DFT (r2SCAN) run on Ag2ZrCl6 [P-31m] finished: average volume per atom = 24 Å^3/atom
r²SCAN+rVV10 run on LiCaSi [No. 187] finished: magnetization M = 0.0 μB/atom
DFT (r2SCAN) run on Pt2ZrIn [No. 194] finished: magnetization M = 0.0 μB/atom
DFT (r2SCAN) run on NbIrSi [No. 62] finished: density = 11.72 g cm⁻³, E_hull (compound itself excluded from the hull) = -211 meV per atom, cohesion energy = 7.01 eV/atom, DOS at the Fermi level = 0.19 per eV per atom
DFT (r2SCAN) run on CaNb2O6 [No. 12] finished: optical permittivity ε_opt = 3.99
DFT (PBEsol) run on Hf3Si2 [No. 127] finished: constant-volume pressure rise per kelvin at room temperature from DFT-PBEsol = 3.23 MPa/K, absolute value of the mean linear thermal expansion coefficient at room temperature (PBEsol) = 7.3 ppm/K
DFT (r2SCAN) run on KNbO2 [No. 194] finished: average volume per atom = 13 Å^3/atom
r²SCAN+rVV10 run on RbGa7 [No. 166] finished: magnetization M = 0.0 μB/atom
DFT (r2SCAN) run on NaLiNi2Ge2 [P4mm] finished: magnetization M = 0.0 μB/atom
DFT (r2SCAN) run on ScGe [No. 63] finished: current spin polarization (I_maj − I_min)/(I_maj + I_min) = 0.0 %, lowest intraband plasma frequency over all polarization directions = 2.29 eV, largest plasma energy ħω_p along any direction = 5.79 eV, ρλ = 15.8 10⁻¹⁶ Ω m², best-axis ρλ product = 7.4 10⁻¹⁶ Ω m², resistivity times electron mean free path along the axis where the product is largest = 50.1 10⁻¹⁶ Ω m²
DFT (r2SCAN) run on K2Mn2AsP [No. 99] finished: magnetization M = 0.0 μB/atom
optB88-vdW run on Ge4Te3I2 [Cm] finished: heat of formation = -0.2 eV/atom
r²SCAN+rVV10 run on CaSc3Zn8 [Pmmm] finished: largest plasma energy ħω_p along any direction = 5.92 eV, plasma frequency anisotropy (ωp,max − ωp,min) = 3.06 eV
hybrid DFT (HSE06) run on Mn3SeS2 [No. 44] finished: calculated Eg^dir = 3.39 eV
DFT (r2SCAN) run on Cs2Au2TeS [Pmm2] finished: magnetization M = 0.0 μB/atom
DFT-LDA run on Rb2KSiHS3 [No. 8] finished: magnetization M = 0.0 μB/atom